{"compound": "gas-phase dissociative electron attachment e⁻ + ZnHMe → ZnMe⁻ + H", "method": "PBE0-D3(BJ)//ωB97X-D3(BJ)", "remark": "not checked against measurements", "thermodynamic threshold energy at 0 K [eV]": 2.48}
{"compound": "ion-pair production in the gas phase (e + S(O)H₂ → H₂S⁺ + O⁻ + e)", "method": "r²SCAN-D4//ωB97X-D3(BJ)", "remark": "not checked against measurements", "thermodynamic threshold energy at 0 K [eV]": 11.71}
{"compound": "the gas-phase dissociative electron attachment e⁻ + CoH(chd) → Co(chd) + H⁻", "system": "chd: 1,3-cyclohexadiene", "method": "B2GP-PLYP-D3(BJ)//ωB97X-D3(BJ)", "remark": "not checked against measurements; spin-contaminated; a ground state's spin is unsure", "thermodynamic threshold energy at 0 K [eV]": 2.59}
{"compound": "reaction (SiCl₃)₂O(g) + e⁻ → SiCl₃OSiCl₂⁺(g, rearranged) + Cl⁻(g) + e⁻", "system": "parent molecule: hexachlorodisiloxane", "method": "B2GP-PLYP-D3(BJ)//ωB97X-D3(BJ)", "remark": "not checked against measurements", "thermodynamic threshold energy at 0 K [eV]": 8.39}
{"compound": "the gas-phase dissociative electron attachment e⁻ + GeMe3(SMe) → GeMe2(SMe) + CH3⁻", "method": "B2GP-PLYP-D3(BJ)//ωB97X-D3(BJ)", "remark": "not checked against measurements", "thermodynamic threshold energy at 0 K [eV]": 3.33}
{"compound": "gas-phase ion-pair formation e⁻ + AsH2(NEt2) → AsH2⁻ + NEt2⁺ (rearranged) + e⁻", "method": "PBE0-D3(BJ)//ωB97X-D3(BJ)", "remark": "not checked against measurements", "thermodynamic threshold energy at 0 K [eV]": 6.11}
{"compound": "the gas-phase dissociative ionization e⁻ + SiH3(NC4H8) → SiH2(NC4H8) + H⁺ + 2 e⁻", "system": "ligand: pyrrolidino", "method": "ωB97M-V//ωB97X-D3(BJ)", "remark": "not checked against measurements", "thermodynamic threshold energy at 0 K [eV]": 17.24}
{"compound": "gas-phase dissociative electron attachment e⁻ + pyrimidine → C4H3N2⁻ (SMILES [c]1cncnc1) + H", "method": "B2GP-PLYP-D3(BJ)//ωB97X-D3(BJ)", "remark": "not checked against measurements", "thermodynamic threshold energy at 0 K [eV]": 3.03}